We ran MS0 on Ga2 Pb1 Te4 (Cccm) and found that its mean atomic volume is 32.0 Å³ per atom.
We ran EAM (force field) on Ag1 Co7 (Fm-3m) (lattice fixed to that of Co7Cu) and found that its lowest Γ-point phonon frequency excluding acoustic modes (imaginary reported as negative) is 105.3 cm-1.
We ran TM on Al1 Ba1 Cu1 Zn1 (R3m) and found that its theoretical energy band gap is 0.00 eV.
When Ca4 Ge3 Si1 Zn4 (Imm2) is calculated with HSEsol, the theoretical energy band gap is 0.00 eV.
We ran HISS on In2Ga2AlSb5 (I-4m2) and found that its theoretical direct gap Eg,dir is 1.168 eV and its hole effective mass (harmonic mean over directions) is 0.129 m₀.
When γ'-MoC (P63/mmc) (at 12 GPa) is calculated with r2SCAN+SOC, the mean atomic volume is 10.1 Å³ per atom.
We ran DFT-LDA on Pb4HgS3Se2 (I4mm) and found that its mean atomic volume is 24.6 Å³ per atom.
We ran DFT-LDA on As1 B1 Ga1 N1 (P-6m2) (under biaxial strain of -1% in the (0001) plane) and found that its mean atomic volume is 15.2 Å³ per atom.